{"compound": "In3Ga3As2Sb4", "space_group": "Cm", "system": "neutral In-on-Sb antisite (next to 4 In), 36-atom cell, from the pure elements", "method": "optPBE-vdW", "remark": "doubtful: it includes the strain energy of another functional's geometry", "E_form [eV]": 1.1}
{"compound": "orthorhombic perovskite CrScO₃", "system": "(001) surface, t_film = 5.0 Å", "method": "HSE06", "remark": "not the ground state", "ionization potential [eV]": 6.3}
{"compound": "orthorhombic La₂GeS₅", "space_group": "Pbam, #55", "system": "(100) surface, t_film = 7.7 Å", "method": "r2SCAN+rVV10", "ionization potential [eV]": 6.4}
{"compound": "CoGeO3", "space_group": "C2/c", "system": "(001) surface, 7.4 Å film", "method": "GAM", "maximum local spin moment [Bohr magnetons]": 2.606}
{"compound": "rhombohedral SnCaO₃", "space_group": "R3̄, #148", "system": "Sc_Sn, Sc doping level: 12.5%", "method": "r²SCAN", "lattice constant a [Å]": 5.509, "unit-cell parameter c [Å]": 15.28, "mean distance between the dopant and its 6 nearest neighbours [Å]": 2.130, "relative change in mean atomic volume [%]": 0.104}
{"compound": "orthorhombic Sn₂Ge₃C", "space_group": "Imm2, #44", "system": "(100) surface, t_film = 7.8 Å", "method": "HSE06", "E_vac − E_CBM [eV]": 4.1}
{"compound": "rhombohedral BaGe₇P₁₂", "space_group": "R3̄, #148", "system": "Sn_Ge (6-fold site), on 1 of 14 sublattice sites", "method": "mBEEF", "remark": "doubtful: it includes the strain energy of another functional's geometry", "substitutional energy [eV]": -0.3}
{"compound": "Zr2TiO6", "space_group": "P42/mnm", "system": "(100) surface, 4.8 Å film", "method": "r²SCAN", "E_vac − E_CBM [eV]": 3.8}
{"compound": "tetragonal Al₄FeSc₂Ge₂", "space_group": "I4/mmm, #139", "system": "(101) surface, t_film = 7.8 Å", "method": "rev-vdW-DF2", "work function φ [eV]": 4.4}
{"compound": "tetragonal PtCo₃", "space_group": "I4/mmm, #139", "system": "Va_Pt×, supercell of 32 atoms", "method": "r2SCAN+rVV10", "near-Fermi-level density of states (DOS, window half-width ≈ 0.4 eV) [states/eV per atom]": 0.815, "spin polarization around the Fermi energy [%]": -70.14, "M_tot per cell [Bohr magnetons]": 49.64, "maximum local spin moment [Bohr magnetons]": 2.096}
{"compound": "tetragonal ordered ZnS₀.₈Se₀.₂", "space_group": "I4̄m2, #119", "method": "HSE06", "calculated Eg (direct) [eV]": 3.097}
{"compound": "trigonal Co₂RhMo", "space_group": "P3m1, #156", "system": "(112̄0) surface, t_film = 8.0 Å", "method": "PBEsol", "calculated VBM–CBM gap [eV]": 0.0}
{"compound": "tetragonal HfY₄N₅", "space_group": "I4/m, #87", "system": "(110) surface, t_film = 16.0 Å", "method": "PBEsol", "surface formation energy [J/m^2]": 1.8}
{"compound": "monoclinic ordered InP₀.₆As₀.₄", "space_group": "C2, #5", "system": "(100) surface, t_film = 4.7 Å", "method": "r²SCAN", "mean nearest-neighbour (NN) spacing [Å]": 2.495, "distance between the top and bottom atomic planes of the slab [Å]": 3.780, "shortest interatomic contact [Å]": 2.302}
{"compound": "AgBS2", "space_group": "C2/c", "system": "(001) surface, 6.9 Å film", "method": "LDA", "E_vac − E_CBM [eV]": 4.2}
{"compound": "triclinic AuCuB₂S₄", "space_group": "P1, #1", "method": "PBEsol", "calculated VBM–CBM gap [eV]": 0.9}
{"compound": "trigonal WTaSSe₃", "space_group": "P3̄m1, #164", "system": "Sb_Se (site 2 of 3), on 1 of 18 sublattice sites", "method": "r2SCAN+D3(BJ)", "near-Fermi-level density of states (DOS, window half-width ≈ 0.4 eV) [states/eV per atom]": 0.348}
{"compound": "Ni2CuAl4", "space_group": "Amm2", "system": "(010) surface, 5.5 Å film", "method": "PBEsol", "remark": "doubtful: the cells may differ in a second way, such as a distortion that only some of them made, so their differences needn't come from the stated change", "near-Fermi-level density of states (DOS, window half-width ≈ 0.2 eV) [states/eV per atom]": 0.464}
{"compound": "Ni2GeO4", "space_group": "I41/amd", "method": "PBEsol+DMFT", "maximum dynamically screened moment of a d shell in the paramagnetic state [Bohr magnetons]": 1.871, "largest equal-time local magnetic moment of any d shell [Bohr magnetons]": 1.905}
{"compound": "tetragonal AlGa₂Ir₃", "space_group": "P4/mmm, #123", "system": "In_Ga, on 1 of 8 sublattice sites", "method": "r²SCAN", "substitutional energy [eV]": 1.0}
{"compound": "monoclinic CdPb₂SeTe₂", "space_group": "C2/m, #12", "method": "HSE06", "lattice constant a [Å]": 14.77, "length of lattice vector b [Å]": 4.425, "unit-cell parameter c [Å]": 12.63, "calculated density [g/cm^3]": 7.652, "mean nearest-neighbour (NN) spacing [Å]": 2.971, "cell angle beta (conventional cell) [deg]": 115.2}
{"compound": "B2 TlLa", "system": "(110) surface, t_film = 8.3 Å", "method": "PBEsol", "near-Fermi-level density of states (DOS, window half-width ≈ 0.2 eV) [states/eV per atom]": 1.628}
{"compound": "monoclinic Al₄Cu₃Pt₂", "space_group": "P2/m, #10", "method": "PBEsol", "near-Fermi-level density of states (DOS, window half-width ≈ 0.4 eV) [states/eV per atom]": 0.348}
{"compound": "Pb5S2Se3", "space_group": "Immm", "system": "(010) surface, 12.1 Å film", "method": "HSEsol", "calculated VBM–CBM gap [eV]": 1.6}
{"compound": "monoclinic CdAg₂SiS₃Te", "space_group": "Cm, #8", "system": "(010) surface, t_film = 7.9 Å", "method": "optB88-vdW", "remark": "doubtful: it includes the strain energy of another functional's geometry", "surface formation energy [J/m^2]": 0.5}
{"compound": "Ni₂PtCo₂", "system": "film with its surfaces parallel to the (110) planes, about 7 Å thick, orientation given in the ordered crystal's axes, with palladium in place of the outermost platinum", "method": "HSE06", "remark": "doubtful: the cells may be in different spin or electronic states, so their differences needn't come from the stated change", "magnetic moment per atom [μB per atom]": 1.3}
{"compound": "Sc2In2Al3N7", "space_group": "R-3m", "method": "PBEsol", "ΔHf [eV per atom]": -1.0}
{"compound": "rhombohedral LaSrTeSe", "space_group": "R3m, #160", "system": "(112̄0) surface, t_film = 11.0 Å", "method": "r²SCAN", "work function φ [eV]": 2.3}
{"compound": "orthorhombic CrCuO₄", "space_group": "Cmcm, #63", "method": "PBEsol", "cell volume per atom [Å^3/atom]": 11}
{"compound": "Hf2ZrRu3Co3Al3", "space_group": "Imm2", "method": "r2SCAN+rVV10", "cell volume per atom [Å^3/atom]": 14}
{"compound": "cubic Cu₄HfMg", "space_group": "F4̄3m, #216", "system": "Co_Cu, on 1 of 16 sublattice sites", "method": "HSE06", "near-Fermi-level density of states (DOS, window half-width ≈ 0.4 eV) [states/eV per atom]": 0.395}
{"compound": "orthorhombic Na₂FrP", "space_group": "Pmmn, #59", "system": "C_P, on 1 of 8 sublattice sites", "method": "r²SCAN", "lattice constant a [Å]": 4.947, "length of lattice vector b [Å]": 7.025, "unit-cell parameter c [Å]": 7.458, "mean distance between the dopant and its 6 nearest neighbours [Å]": 2.730, "relative change in mean atomic volume [%]": -1.202}